crystal & symmetry & case & theory & remark & result \\
\hline
tetragonal VPd$_{3}$Pt$_{4}$ & I4/mmm, tetragonal & - & r2SCAN meta-GGA & - & electric field gradient (EFG) V$_{zz}$ at platinum nuclei -5.57 ×10²¹ V/m²; asymmetry parameter of the electric field gradient at Pt 0.21 \\
amorphous Sb9Se91 & - & - & r²SCAN with HSE06's shift & - & calculated optical band gap (Tauc) 1.520 eV; refractive index at a wavelength of 1550 nm 2.653 \\
monoclinic Ag$_{3}$BiCd$_{2}$O$_{6}$ & C2/m, monoclinic & tungsten-on-bismuth substitution (WBi), in equilibrium with the host's decomposition products & r²SCAN with HSE06 band edges & further charges may be stable & E$_{form}$ (E$_{F}$ at midgap) 0.37 eV \\
trigonal SrAgAu$_{2}$Al$_{2}$ & P$\bar{3}$m1, trigonal & - & r2SCAN meta-GGA & - & electric field gradient (EFG) V$_{zz}$ at gold nuclei 5.42 ×10²¹ V/m²; asymmetry parameter of the electric field gradient at Au 0.00; magnitude of e²qQ/h at the Au site 71.7 MHz; highest-frequency Au NQR line 35.9 MHz \\
orthorhombic Cu$_{2}$AuGa & Pmmn, orthorhombic & 197Au Mössbauer parameters & r2SCAN meta-GGA & - & QS(Au) -1.14 mm/s; electric field gradient (EFG) V$_{zz}$ at gold nuclei -10.6 ×10²¹ V/m²; asymmetry parameter of the electric field gradient at Au 0.32 \\
monoclinic Lu(OH)$_{2}$Cl & P2$_{1}$/m, monoclinic & temperature: 300 K & r²SCAN+rVV10 & - & phonon thermal conductivity in the c direction inside one 100 nm grain 1.7 W/(m·K) \\
rhombohedral Hf$_{3}$Fe$_{8}$In & R3m, rhombohedral & - & r²SCAN+SOC & - & MAE per unit volume -0.58 MJ/m³; magnetic anisotropy energy (MAE) -0.079 meV per magnetic atom \\
monoclinic In$_{2}$Ti$_{2}$O$_{7}$ & C2/m, monoclinic & niobium-on-titanium substitution (NbTi), under the most favorable growth conditions for the defect & r²SCAN with HSE06 band edges & further charges may be stable & E$_{form}$ (E$_{F}$ at midgap) -0.72 eV \\
hexagonal TbRu3B2 & P6/mmm & - & r2SCAN meta-GGA & - & lowest plasmon excitation energy 16.88 eV; width of the hyperbolic frequency range 0.00 eV \\
CdZnS2 & Cm & - & r2SCAN meta-GGA & - & effective mass of the hole polaron 0.85 m_0 \\
tetragonal Co$_{5}$Ga$_{4}$Ge & P4/mmm, tetragonal & - & r2SCAN meta-GGA & - & lowest plasmon excitation energy 19.79 eV; width of the hyperbolic frequency range 0.00 eV \\
Eu3Al2P4 & C2/c & - & r²SCAN+U & - & Curie–Weiss θ 31 K \\
tetragonal Rh$_{2}$PtCu & I$\bar{4}$m2, tetragonal & - & r2SCAN meta-GGA & - & electric field gradient (EFG) V$_{zz}$ at platinum nuclei 1.97 ×10²¹ V/m²; asymmetry parameter of the electric field gradient at Pt 0.00 \\
monoclinic GeNb$_{2}$O$_{6}$ & C2/c, monoclinic & - & r²SCAN+SOC & - & intrinsic S(900 K) along the σ$_{max}$ axis 581 uV/K; intrinsic thermopower along the second most conductive direction at 900 K 116 uV/K; intrinsic Seebeck coefficient along the least conductive principal axis at 900 K -911 uV/K \\
amorphous Sb39Ge17Te44 & - & - & r²SCAN with HSE06's shift & a learned potential made the glass; this method failed a lab check: Tauc gap, between like materials & calculated optical band gap (Tauc) 0.412 eV \\
tetragonal FrK$_{2}$CoO$_{2}$ & I4/mmm, tetragonal & - & r²SCAN+SOC & - & MAE per unit volume -0.62 MJ/m³; magnetic anisotropy energy (MAE) -0.53 meV per magnetic atom \\
monoclinic TcO$_{3}$F (technetium trioxide fluoride) & P2$_{1}$/c, monoclinic & temperature: 300 K & r²SCAN+rVV10 & - & intragranular κ$_{lat}$ along the b axis (grain size 100 nm) 1.7 W/(m·K) \\
rhombohedral ScPd$_{3}$Au$_{3}$ & R$\bar{3}$, rhombohedral & - & r2SCAN meta-GGA & - & electric field gradient (EFG) V$_{zz}$ at gold nuclei 10.7 ×10²¹ V/m²; asymmetry parameter of the electric field gradient at Au 0.28; magnitude of e²qQ/h at the Au site 142 MHz; highest-frequency Au NQR line 71.8 MHz \\
rhombohedral MgRh$_{2}$RuO$_{6}$ & R3, rhombohedral & - & r2SCAN meta-GGA & - & 1D u$_{rms}$(Mg) at 298 K 0.070 Å; 1D u$_{rms}$(Rh) at 298 K 0.052 Å; 1D u$_{rms}$(Ru) at 298 K 0.053 Å; 1D u$_{rms}$(O) at 298 K 0.069 Å \\
tetragonal Co$_{2}$GaGe & P4/mmm, tetragonal & - & r²SCAN+SOC & - & orbital moment of Ge for c-axis magnetisation -0.003 Bohr magnetons; orbital moment of Ge for a-axis magnetisation -0.002 Bohr magnetons \\
orthorhombic TiCoIrPt & Pmmm, orthorhombic & - & r2SCAN meta-GGA & - & electric field gradient (EFG) V$_{zz}$ at iridium nuclei 13.9 ×10²¹ V/m²; asymmetry parameter of the electric field gradient at Ir 0.38; magnitude of e²qQ/h at the Ir site 275 MHz; highest-frequency Ir NQR line 141 MHz \\
monoclinic ZnAu$_{2}$F$_{8}$ & P2$_{1}$/c, monoclinic & - & r2SCAN meta-GGA & - & magnitude of e²qQ/h at the Au site 345 MHz; highest-frequency Au NQR line 173 MHz \\
alpha-BBO (barium borate) & - & temperature: 300 K & r2SCAN meta-GGA & - & percentage of the inverse lifetime of heat-carrying phonons due to four-phonon collisions 9; tunnelling contribution as a percentage of thermal conductivity 15 \\
monoclinic Li$_{2}$SeO$_{4}$·H$_{2}$O & P2$_{1}$, monoclinic & - & r2SCAN meta-GGA & - & 1D u$_{rms}$(Li) at 298 K 0.130 Å; 1D u$_{rms}$(H) at 298 K 0.231 Å; 1D u$_{rms}$(Se) at 298 K 0.101 Å; 1D u$_{rms}$(O) at 298 K 0.140 Å \\
orthorhombic BaTi$_{2}$O$_{5}$ (BT2) & Pnma, orthorhombic & native titanium interstitial (Ti$_{i}$), under the most favorable growth conditions for the defect & r²SCAN with HSE06 band edges & further charges may be stable & E$_{form}$ (E$_{F}$ at midgap) -1.91 eV \\
Sc$_{0.7}$Y$_{0.3}$O$_{1.5}$ deposited on GaN & - & - & r²SCAN with hybrid band edges & a learned potential made the glass; this method failed a lab check: barrier for electrons & CBO (Sc$_{0.7}$Y$_{0.3}$O$_{1.5}$ relative to GaN) 1.901 eV \\
tetragonal La$_{2}$IrPdCu & P4/nmm, tetragonal & - & r2SCAN meta-GGA & - & electric field gradient (EFG) V$_{zz}$ at iridium nuclei 9.59 ×10²¹ V/m²; asymmetry parameter of the electric field gradient at Ir 0.00; magnitude of e²qQ/h at the Ir site 189 MHz; highest-frequency Ir NQR line 94.6 MHz \\
triclinic BaVF$_{6}$ & P$\bar{1}$, triclinic & - & GW (G₀W₀@r²SCAN) & - & absolute energy difference between the majority- and minority-spin CBMs 0.70 eV \\
orthorhombic V$_{2}$O$_{5}$ (vanadia) & Cmcm, orthorhombic & interstitial hydrogen atom (H$_{i}$) & r²SCAN+rVV10 with HSE06 band edges & further charges may be stable & HR factor S, lower limit (h⁺ capture, charge state 0) 6.1 \\
monoclinic Ba$_{2}$Cu$_{3}$O$_{6}$ & P2/m, monoclinic & - & r²SCAN shifted to the HSE06 gap & - & α at 589 nm (direct transitions only) 47 per μm \\
monoclinic Ba$_{2}$Ca(BO$_{3}$)$_{2}$ & C2/m, monoclinic & - & r2SCAN meta-GGA & - & coefficient of thermal expansion (CTE) in the a direction at 300 K 4.5 ppm/°C; coefficient of linear thermal expansion (CLTE) parallel to b at 300 K 9.1 ppm/°C; coefficient of thermal expansion (CTE) in the c direction at 300 K 17.0 ppm/°C \\
P6$_{3}$/mmc Dy(0001) contact on Pnma SnS(100) & - & - & r²SCAN+rVV10 with HSE06 band edges & this method failed a lab check: a barrier's change between two metals on one substrate; 4f levels left out & electron Schottky barrier 0.40 eV \\